a-Si₃N₄ with 4.3 NH₂/nm² and 4.3 NH/nm², etch step (*N)2SiF2 + HF(g) → (*N)SiF3 + *NH (HF breaking the Si-N back bond, with a neighbouring group of the surface as the proton's relay; once the site has reacted with 1 HF), 1.16 nm² slab cell, reaction at the Si with starting bonds of 1.59 and 1.60 Å to F and 1.72 and 1.73 Å to N, of which the 1.73 Å one is cleaved
functional: r²SCAN+rVV10
remark: one patch of a glass that a learned potential made; one site of one small amorphous model; the surface is metastable, as it has a lower form
energy of the highest occupied state of the initial slab, referenced to vacuum: -5.00 eV
lowest unoccupied level of the slab relative to the vacuum level before reaction: -1.09 eV

α-cristobalite SiO2(101) with 4.9 F per nm², etch step (*O)3SiF + COF2(g) → (*O)2SiF2 + *OCOF (COF2 breaking the Si-O back bond), 1.63 nm² cell
functional: r²SCAN+rVV10
energy of the highest occupied state of the initial slab, referenced to vacuum: -9.39 eV
lowest unoccupied level of the slab relative to the vacuum level before reaction: -2.32 eV
change Δp in the outward component of the cell's electric dipole moment from the starting surface to the activated complex: 0.05 e Å

Si(111), with one H on each top Si atom, etch step (*Si)GeH2(OH) + HCl(g) → *SiH + GeH2Cl(OH)(g) (HCl breaking the last Ge-Si back bond), 1.15 nm² cell
functional: r²SCAN+rVV10
remark: its k-points omit Γ, so the gap may be too wide
energy of the highest occupied state of the initial slab, referenced to vacuum: -5.33 eV
lowest unoccupied level of the slab relative to the vacuum level before reaction: -3.90 eV
highest occupied eigenvalue of the reacted slab, referenced to the vacuum level, with no gas-phase products present: -5.05 eV

Cl-terminated Si₀.₅Ge₀.₅(100)-(2×1) with one Cl per dimer atom, etch step (*Ge)2SiCl2 + HCl(g) → (*Ge)SiCl3 + *GeH (HCl breaking the Si-Ge back bond; once the site has reacted with 1 Cl2), 1.22 nm² slab cell, reaction at the Si with starting bonds of 2.03 and 2.09 Å to Cl and 2.37 and 2.43 Å to Ge, of which the 2.37 Å one is cleaved
functional: r²SCAN+rVV10
remark: includes the strain of a crowded layer; its k-points omit Γ, so the gap may be too wide; one random arrangement of the alloy
energy of the highest occupied state of the initial slab, referenced to vacuum: -6.29 eV
lowest unoccupied level of the slab relative to the vacuum level before reaction: -4.82 eV